Simulation summary

Formula & Space group & Case & Functional & Remark & Result \\
\hline
TiMo$_{2}$AlC$_{2}$ MAX phase & - & - & r²SCAN & - & nearest neighbours (Mo–C) 2.11 Å; nearest neighbours (Ti–C) 2.15 Å; nearest neighbours (Mo–Al) 2.78 Å \\
tetragonal molybdenum dioxide & - & vacancy-mediated oxygen self-diffusion, path: the easiest that leads in all three directions & r2SCAN+U on a learned potential's paths & - & migration barrier in all three directions 1.18 eV \\
IGZO & P2/m & V$_\text{Ga}$ center, long-range-ordered alloy & HSE & the host may rearrange around v_Ga(0); v_Ga can rearrange into a lower defect; shallow levels aren't counted & highest stable charge 0 e \\
rutile tin dioxide & - & N$_\text{O}$-Sb$_\text{Sn}$ complex & HSE & N_O–Sb_Sn(+6) may not be converged; the host may rearrange around N_O–Sb_Sn(+6); shallow levels aren't counted & highest stable charge 6 e \\
ordered Ca$_{3}$As$_{1.5}$P$_{0.5}$(001) & P2$_{1}$/c & half a layer of Ca$_{2}$As$_{2}$ termination above 2 Ca, AsP, 2 Ca and Ca$_{2}$As$_{2}$, from the bulk band edges & HSE & - & electron affinity 2.07 eV \\
YAG (Y3Al5O12) & Ia-3d & O vacancy & DD-RSH-CAM & further charges may be stable & emission width at 300 K (hole capture at charge +1) 0.89 eV \\
Pd1 S2 Se4 V2 & C2/m & - & r2SCAN+rVV10 & - & layer thickness between outermost nuclei 3.39 Å; layer spacing in the crystal 5.95 Å; shortest contact between layers 3.54 Å \\
calcium selenogallate & I422 & V$_\text{Ga}$ center & r2SCAN+rVV10 with HSE06 band edges & - & zero phonon line (electron capture at charge -2) 0.94 eV; relaxation energy (electron capture at charge -2) 0.51 eV; mean phonon energy (electron capture at charge -2) 18 meV; lower bound on the Huang Rhys factor (electron capture at charge -2) 27.9; classical barrier to nonradiative capture (electron capture at charge -2) 0.09 eV; emission peak if radiative (electron capture at charge -2) 0.43 eV \\